[r2SCAN-D4//ωB97X-D3(BJ)] the gas-phase dissociative ionization e⁻ + SiMe2(SiMe3) → SiMe(SiMe3)⁺ + CH3 + 2 e⁻ (remark: not checked against measurements): thermochemical threshold at 0 K = 9.79 eV
[PBE0-D3(BJ)//ωB97X-D3(BJ)] dissociative attachment of a free electron to IrHF₃ (gas phase, products IrF₃⁻ and H) (remark: not checked against measurements; a ground state's spin is unsure): thermochemical threshold at 0 K = -0.39 eV